{"formula": "Sc5SiTe4", "sg": "No. 87", "xc": "Meep, on r2SCAN+rVV10", "wire grid polarizer contrast ratio at 365 nm [dB]": 21.9, "wire-grid polarizer transmittance at 365 nm [%]": 68}
{"formula": "Ca2Pt2Ge", "sg": "No. 15", "xc": "r2SCAN", "density [g/cc]": 8.58, "E_compound − E_competing phases [meV atom⁻¹]": -23, "crystal binding energy relative to isolated atoms [eV/atom]": 4.91, "total DOS at the Fermi energy [per eV per atom]": 0.46}
{"formula": "TaRuSb", "sg": "F-43m", "case": "(311) surface", "xc": "r2SCAN", "remark": "may be polar", "surface formation energy [J/m²]": 2.3}
{"formula": "Sc2Ni3Be", "sg": "No. 194", "xc": "r2SCAN with the coupling to phonons", "r2SCAN electronic specific heat coefficient γ, including any spin-orbit correction [mJ/(mol K²)]": 10.66}